{"compound": "Be3Ta2N4", "space_group": "P6_3/mmc", "system": "neutral N vacancy defect (Vac_N), N-rich conditions", "method": "r2SCAN meta-GGA", "formation energy [eV]": 4.5}
{"compound": "Sr5Bi2Te2", "space_group": "P21", "system": "neutral Te vacancy, Te-rich", "method": "r²SCAN+rVV10", "formation energy [eV]": 4.5}
{"compound": "ZnBeS2", "space_group": "I-42d", "system": "neutral Zn vacancy, Zn-rich", "method": "r2SCAN meta-GGA", "formation energy [eV]": 4.7}
{"compound": "La2IrGe3", "space_group": "Fmmm", "system": "neutral La vacancy defect (Vac_La), La-rich conditions", "method": "r²SCAN+rVV10", "formation energy [eV]": 4.9}
{"compound": "Sb3Te2S2", "space_group": "C2/m", "system": "neutral Sb vacancy, Sb-rich", "method": "r²SCAN+rVV10", "formation energy [eV]": -1.3}
{"compound": "Ba2BiZnO6", "space_group": "Fm-3m", "system": "neutral O vacancy, O-rich", "method": "r2SCAN meta-GGA", "formation energy [eV]": -0.5}
{"compound": "MgMo3Se4", "space_group": "P1", "system": "neutral Se vacancy defect (Vac_Se), Se-rich conditions", "method": "r2SCAN meta-GGA", "formation energy [eV]": 3.1}
{"compound": "Bi4GeTe7", "space_group": "P-3m1", "system": "neutral Te vacancy defect (Vac_Te), Te-rich conditions", "method": "r²SCAN+rVV10", "formation energy [eV]": 1.6}
{"compound": "orthorhombic LaTaO4", "system": "neutral O vacancy defect (Vac_O), O-rich conditions", "method": "r2SCAN meta-GGA", "formation energy [eV]": 6.5}
{"compound": "CaInN", "space_group": "P6_3mc", "system": "neutral N vacancy defect (Vac_N), N-rich conditions", "method": "r²SCAN+rVV10", "formation energy [eV]": 2.8}
{"compound": "CoRu", "space_group": "Pmma", "system": "neutral Co vacancy, Co-rich", "method": "r2SCAN meta-GGA", "formation energy [eV]": 1.8}
{"compound": "KPdSn3", "space_group": "I4mm", "system": "neutral Sn vacancy defect (Vac_Sn), Sn-rich conditions", "method": "r2SCAN meta-GGA", "formation energy [eV]": 1.1}
{"compound": "ordered GeTe0.2S1.8", "space_group": "P-4", "system": "neutral Ge vacancy defect (Vac_Ge), Ge-rich conditions", "method": "r2SCAN meta-GGA", "formation energy [eV]": 0.9}
{"compound": "Al8C3N4", "space_group": "R3m", "system": "neutral N vacancy defect (Vac_N), N-rich conditions", "method": "r2SCAN meta-GGA", "formation energy [eV]": 4.8}
{"compound": "FeNiPt", "space_group": "Cmcm", "system": "neutral Fe vacancy defect (Vac_Fe), Fe-rich conditions", "method": "r2SCAN meta-GGA", "formation energy [eV]": 1.5}
{"compound": "ordered In0.5Ga0.5As", "space_group": "Pca2_1", "system": "neutral In vacancy defect (Vac_In), In-rich conditions", "method": "r²SCAN+rVV10", "formation energy [eV]": 3.6}